Calculated properties

According to r2SCAN, indium at the silicon position in HfPdSi (Pnma, no. 62) (1 in every 8 substituted) has a length of lattice vector a of 6.614 Å, a unit-cell parameter b of 3.910 Å, a lattice parameter c of 7.634 Å, a ⟨dNN⟩ (dopant site, 9-fold coordination) of 2.778 Å and a change in average atomic volume of 2.683 %. According to r2SCAN, Hf5Te4 (I4/m, no. 87) has a length of lattice vector a of 10.72 Å and a lattice parameter c of 3.789 Å. At the r2SCAN level, manganese at the iron position in FeRh2Pt9 (P4/mmm, no. 123) (1 in every 4 substituted) shows a length of lattice vector a of 3.902 Å, a lattice parameter c of 11.72 Å, a ⟨dNN⟩ (dopant site, 12-fold coordination) of 2.755 Å and a change in average atomic volume of 0.143 %. At the r2SCAN level, Sb substituting for Ge (site 3 of 3) in Si6Ge5Sn (P-4m2) (1 in 20) shows a length of lattice vector a of 3.988 Å, a lattice parameter c of 16.91 Å, a ⟨dNN⟩ (dopant site, 4-fold coordination) of 2.674 Å and a change in average atomic volume of 0.935 %. According to PBEsol, chlorine at the carbon position in YMnC2 (P6_3/mmc, no. 194) (1 in every 16 substituted) has a length of lattice vector a of 3.377 Å, a lattice parameter c of 9.616 Å, a mean separation between the doped site and its nearest neighbour (NN) of 2.302 Å and a change in average atomic volume of 3.538 %. At the r2SCAN level, Cu2GaAlO4 (P-3m1, no. 164) shows a length of lattice vector a of 2.908 Å and a lattice parameter c of 11.40 Å. According to r2SCAN, selenium at the phosphorus position (next to 4 Ga) in InGa2P2Sb (Imm2, no. 44) (1 in every 10 substituted) has a length of lattice vector a of 4.158 Å, a unit-cell parameter b of 4.150 Å, a lattice parameter c of 17.49 Å, a ⟨dNN⟩ (dopant site, 4-fold coordination) of 2.617 Å and a change in average atomic volume of 1.845 %. According to r2SCAN, sulfur at the nitrogen position in Zr4RuN2 (Cmcm, no. 63) (1 in every 8 substituted) has a length of lattice vector a of 3.325 Å, a unit-cell parameter b of 11.27 Å, a lattice parameter c of 11.94 Å, a ⟨dNN⟩ (dopant site, 6-fold coordination) of 2.498 Å and a change in average atomic volume of 2.866 %. According to r2SCAN, chromium at the manganese position in Nb6MnAl (Pm-3, no. 200) (1 in every 4 substituted) has a length of lattice vector a of 5.124 Å, a ⟨dNN⟩ (dopant site, 12-fold coordination) of 2.857 Å and a change in average atomic volume of 0.247 %. At the PBEsol level, Fe6Co3PtNi2 (Imm2, no. 44) shows a length of lattice vector a of 3.597 Å, a unit-cell parameter b of 6.936 Å and a lattice parameter c of 10.83 Å. At the r2SCAN level, tin at the phosphorus position (next to 3 Al and 1 Ga) in Ga5Al3N6P2 (Cm, no. 8) (1 in every 4 substituted) shows a length of lattice vector a of 12.78 Å, a unit-cell parameter b of 3.284 Å, a lattice parameter c of 11.75 Å, a ⟨dNN⟩ (dopant site, 4-fold coordination) of 2.424 Å and a change in average atomic volume of 2.902 %. At the r2SCAN level, Sc substituting for W in WO3 (P-421m) (1 in 8) shows a length of lattice vector a of 7.775 Å, a lattice parameter c of 3.792 Å, a ⟨dNN⟩ (dopant site, 6-fold coordination) of 2.042 Å and a change in average atomic volume of 2.741 %. At the r2SCAN level, tin at the copper position (site 3 of 3) in η2-AlCu (1 in every 15 substituted) shows a length of lattice vector a of 12.18 Å, a unit-cell parameter b of 4.096 Å, a lattice parameter c of 6.994 Å, a ⟨dNN⟩ (dopant site, 11-fold coordination) of 2.768 Å and a change in average atomic volume of 4.129 %. According to r2SCAN, niobium at the cadmium position in cadmoselite (cadmium(II) selenide) (5.56% Nb substitution) has a length of lattice vector a of 4.354 Å, a lattice parameter c of 7.071 Å, a ⟨dNN⟩ (dopant site, 4-fold coordination) of 2.583 Å and a change in average atomic volume of 0.309 %. According to r2SCAN, Cu2O3 (copper sesquioxide) (Fdd2, no. 43) has a length of lattice vector a of 9.577 Å, a unit-cell parameter b of 11.88 Å, a lattice parameter c of 3.447 Å, a ρ_calc of 5.934 g/cm³, a mean distance to the closest neighbouring atom of 1.813 Å and a separation of the closest pair of atoms of 1.791 Å. At the r2SCAN level, SrIrRh2Ga4 (R-3m) shows a length of lattice vector a of 4.206 Å and a lattice parameter c of 27.97 Å.